Formula & Symmetry & System & Theory & Remark & Energy of formation [eV] \\
\hline
SrAu2ZnGa & I-4m2 & neutral Sr_i defect, 25-atom simulation cell, with respect to the elemental phases & PBEsol & - & 1.74 \\
Al2Te2ClBr & Cm & neutral Br_i defect, 36-atom simulation cell, with respect to the elemental phases & rVV10 & doubtful & 0.25 \\
Au14AgAl & P4/mmm & neutral Va_Au defect (site 3 of 5), 32-atom simulation cell, with respect to the elemental phases & r²SCAN & - & 0.46 \\
GaAl6P4As3 & Imm2 & neutral As_P defect (site 2 of 2), 28-atom simulation cell, with respect to the elemental phases & optPBE-vdW & doubtful: it includes the strain energy of another functional's geometry & 0.43 \\
SnGe5Te6 & Pm & neutral Te interstitial, 24-atom cell, from the pure elements & HSE06 & doubtful: it includes the strain energy of another functional's geometry & 2.45 \\
Mo4AgCuAl10 & Pmmm & neutral O interstitial, 32-atom cell, from the pure elements & r²SCAN & doubtful & -1.57 \\
Ba4Ag3Ga & Pmm2 & neutral Ag vacancy (site 1 of 3), 32-atom cell, from the pure elements & PBEsol & - & 0.65 \\
Sr3AlO & Pm-3m & neutral Va_Sr defect, 40-atom simulation cell, with respect to the elemental phases & OFR2 & doubtful & 1.67 \\